[ωB97M-V without VV10//ωB97X-D3(BJ)] gaseous Ti(OEt), name: ethoxotitanium (remark: a ground state's spin is unsure): dipole moment μ = 0.79 D
[RPBE] C11b molybdenum disilicide, Ir dopant on a Mo site (IrMo) (remark: not checked against measurements): minimum principal component of the elastic dipole tensor (positive = expansive) = -3.9 eV, median of the three elastic dipole tensor eigenvalues (positive when the crystal tends to expand) = 1.3 eV, P1 (elastic dipole principal values ordered P1 ≥ P2 ≥ P3, positive for dilatation of the crystal) = 1.3 eV
[LAK ΔSCF on r2SCAN geometries] monoclinic HfO2(010) between W(110) electrodes with 5.6 more O per nm², W atom (bonded to 1 N at 1.97 Å, 1 O at 2.09 Å and 8 W at 2.75 to 3.29 Å; bonded to the added N; in the electrode's outer plane) at interstitial N (1.7 Å into the monoclinic HfO2(010) from the electrode's outer plane) in a stack (remark: atoms' shifts narrowly missed their lab check; one small model of the interface; atoms move off their sites): defect-induced shift in the W 4f binding energy of the same atom = 0.44 eV
[PBEsol] theta-tantalum nitride, Mo dopant on a Ta site (MoTa) (remark: not checked against measurements): minimum principal component of the elastic dipole tensor (positive = expansive) = -5.2 eV, median of the three elastic dipole tensor eigenvalues (positive when the crystal tends to expand) = -3.3 eV, P1 (elastic dipole principal values ordered P1 ≥ P2 ≥ P3, positive for dilatation of the crystal) = -3.3 eV
[HSE06 on r2SCAN geometries] a-GaZnO (Ga:Zn = 1:1), Ga atom (neighbours O at 1.83, 1.84, 1.85 and 1.89 Å; nearest metal Zn at 3.00 Å; 3.2 Å from the defect) at interstitial H (charge 0; as H on metal; nearest metals Zn at 1.7 Å, Zn at 1.8 Å, Ga at 3.2 Å, Ga at 3.3 Å and Ga at 3.3 Å) (remark: a learned potential made the glass; the structure isn't a minimum in HSE06; this method's Ga and In couplings were 30 to 70% too small in two measured radicals; the isotropic part lacks core polarization; this form is never the stable one in HSE06): ⁶⁹Ga isotropic HFC constant = -21.6 MHz, smallest-magnitude principal component of the ⁶⁹Ga HFC tensor = -20.7 MHz, ⁶⁹Ga hyperfine tensor eigenvalue of second-largest magnitude = -21.5 MHz, gallium-69 principal hyperfine parameter A of largest magnitude = -22.5 MHz
[r2SCAN+rVV10] a-SiC:H with 42 at.% H (modeled as Si40C44H60), reaction Si-C + H2O → Si-OH + H-C of one molecule with one Si-C bond, at one 1.9 Å bond picked for a low transition state, with the attacked Si bonded to 4 C, and the leaving C to 4 Si at angles of 86°, 121° and 122° to the bond (remark: the glass is a bond-switching model): calculated electronic gap of the cell at k = 0 before the gas molecule enters = 2.92 eV, calculated Eg(Γ) of the cell in the reactant complex = 2.94 eV, calculated band gap Eg at Γ for the transition structure = 2.88 eV, calculated band gap Eg of the simulation cell (Γ point, product) = 2.79 eV
[r2SCAN on r2SCAN+rVV10 geometries] P-doped silica glass (PSG, atomic P/Si = 1/8, Si32P4O74 supercell), one triplet O2 molecule, at one cell's lowest site, centred 3.27 Å from the nearest atom of the undisturbed glass, closest contact O to O 3.20 Å (remark: not checked against measurements; the glass is a bond-switching model; the search can miss sites where the gas takes an electron or reacts): E_sol (vs. free gas, < 0 if bound) = -0.10 eV
[CCSD(T)//ωB97X-D3(BJ)] electron-induced cleavage of a free TaO(NH2)3 molecule into neutral TaO(NH2)2, the NH2⁺ fragment ion and 2 outgoing electrons (remark: not checked against measurements): thermodynamic threshold energy at 0 K = 15.54 eV
[optB88-vdW//rev-vdW-DF2] CH3CH2CH2(ads) on TiSi(210) (Si-term., b < c < a) (remark: the same calculation in rev-vdW-DF2 missed its lab check): formation energy (reference species: CH4(g), H2(g)) = 1.59 eV
[r2SCAN] a-InGaO (In:Ga = 2:1), In atom (bonded to 5 O; 3.95 Å from the defect) at interstitial H (charge -1; as H on metal; nearest metals In at 1.9 Å, In at 2.0 Å, In at 2.4 Å, Ga at 2.7 Å and Ga at 3.2 Å) (remark: not checked against measurements; a learned potential made the glass; usually not the lowest form at this charge; without the cell's charged background, about 0.2 eV higher per unit of positive charge; with the core hole its sign may differ): initial-state In 1s core-level shift (CLS) from the mean In binding energy in the defect-free film = 0.38 eV, initial-state chemical shift of the In 1s XPS binding energy from the same atom's defect-free value = -0.06 eV
[PBE0-D3(BJ)] gaseous [AlCl2(OAc)]2: closest Al-Cl separation between the central atom and its ligands = 2.088 Å, longest Al–Cl distance from central atom to ligand = 2.106 Å, closest Al-O separation between the central atom and its ligands = 1.786 Å, longest Al–O distance from central atom to ligand = 1.819 Å, intrinsic atomic orbital charge on the central Al = 1.15 e, QTAIM charge on the central Al = 2.50 e
[ωB97M-V/SMD//B3LYP-D4 with no outer waters] the aqueous conversion of [TiOF3(OH)]²⁻ (distorted square pyramidal, singlet) to [TiF3(OH)3]²⁻ (octahedral, singlet), balanced by liquid water (remark: not checked against measurements): ΔG⦵ at 25 °C = 17.8 kJ/mol
[dielectric-dependent range-separated hybrid r2SCAN] Cd_In point defect in suspended monolayer InSe: lowest-energy charge state for a mid-gap Fermi level = -1 e, highest accessible stable charge state q = 1 e, q_min (stable charge states) = -1 e
[r2SCAN+rVV10//rev-vdW-DF2] CCCCC adsorbed on Ir(211) (remark: the same calculation in rev-vdW-DF2 missed its lab check): formation energy (reference species: CH4(g), H2(g)) = 8.30 eV
[binary-encounter-Bethe (BEB) theory on Hartree-Fock orbitals with an ωB97M-V threshold] gaseous Rh(dmae), name: (2-dimethylaminoethoxo)rhodium (remark: not checked against measurements; Hartree-Fock's electronic state may differ from DFT's; a ground state's spin is unsure; spin-contaminated): kiz (Maxwellian, Te = 2 eV) = 9.9e-16 m³/s, kiz (Maxwellian, Te = 3 eV) = 5.8e-15 m³/s, kiz (Maxwellian, Te = 5 eV) = 3.1e-14 m³/s, kiz (Maxwellian, Te = 10 eV) = 1.5e-13 m³/s
[RPBE//rev-vdW-DF2] reaction AlH2(N(CH3)3)* → AlH2* + N(CH3)3* on Al-terminated θ-CuAl2(001): activation energy from the adsorbed reactant = 0.79 eV
[r2SCAN+rVV10] clean TiN(100) surface, reaction [C6H6N]* + Ru(PhEt)(Et-chd) → [C6H6N]Ru(PhEt)* + Et-chd (Ru(PhEt)(Et-chd) = (1-ethyl-1,4-cyclohexadiene)(ethylbenzene)ruthenium) at a full inhibitor layer of aniline (bound by aniline → C6H6N* + ½ H2; 4.5 per nm²), less one molecule per cell,, 1.78 nm² cell (remark: not checked against measurements): reaction energy before product desorption, relative to the separated reactants = 0.53 eV, ΔE, separated reactants → separated products = 1.12 eV
[LDA on r2SCAN+rVV10 geometries] vacuum-separated HfO2 (100) slab containing 8 cation planes and constructed from the tetragonal structure (space group P42/nmc), indexed on a 3.6 × 3.6 × 5.2 Å cell, with 1 HF taken up on each face per 37 Å² cell (remark: not checked against measurements): energy of the parent bulk crystal relative to the bulk monoclinic (P21/c) phase = 114.6 meV per cation
[CCSD(T)//ωB97X-D3(BJ)] the gas-phase dissociative electron attachment e⁻ + SnClBr3 → SnClBr2 + Br⁻ (remark: not checked against measurements): thermodynamic threshold energy at 0 K = -0.27 eV
[one-shot HSE06 on r2SCAN+rVV10 orbitals and geometries] freestanding anatase (I41/amd) TiO2 (112) slab with 6 cation layers, with 2 H2O taken up on each face per 29 Å² cell (remark: not checked against measurements; these methods wrongly put other TiO2 phases below rutile): E − E(bulk P42/mnm rutile + free H2O) at 0 K = -154.9 meV per cation, E_bulk(parent crystal) − E_bulk(rutile, P42/mnm) = -90.5 meV per cation
[r2SCAN-D4//ωB97X-D3(BJ)] dissociation of ScBr3 into ScBr2 and Br in the gas phase (remark: not checked against measurements): energy required to break the bond at T = 0 K = 4.58 eV
[r2SCAN with half a core hole] amorphous In-Ga-Zn oxide (In:Ga:Zn = 4:1:1), O atom (neighbours Ga at 1.84 Å (which has 5 O), In at 2.06 Å (6 O), In at 2.17 Å (6 O)), defect-free, quenched sample 2, 1 eV broadening, energy scale calibrated to ZnO's measured peak (remark: not checked against measurements; a learned potential made the glass): absolute height of the 1st of 3 peaks in the oxygen K-edge absorption spectrum = 0.82 Mb, σ_peak (O K-edge, 2nd of 3 peaks) = 0.99 Mb, σ_abs at the 3rd of 3 O K-edge peaks = 0.39 Mb
[r2SCAN on HSE06 geometries] B4 zinc oxide, complex formed by a N dopant on an O site and a N dopant on an O site (NO–NO), charge -1, spin 1/2, about Cs symmetry, nucleus: Zn with 1 N at 1.93 Å and 3 O at 2.00 to 2.02 Å, 1.93 Å from the atom with the most spin: ⁶⁷Zn quadrupolar coupling constant CQ = -18.5 MHz, spin-up minus spin-down electron count in the atom's Voronoi cell = 0.005 electrons
[PBEsol] Co (P63/mmc), free-standing 0.58 nm diameter [0001] nanowire, 10 atoms per repeat (remark: a lower magnetic state may have been missed): largest atomic moment, m_max = 1.92 μB, minimum atomic magnetic moment m_min (negative when opposite to the largest moment) = 1.74 μB, signed sum of atomic magnetic moments in the 10-atom cell = 18.44 μB